Within DFT-r2SCAN, AcReN2H [P4/mmm] is found to have a formation energy of -0.82 eV per atom.
Within DFT-r2SCAN, La2CePuN4 [P2/m] is found to have a calculated band gap of 0.00 eV.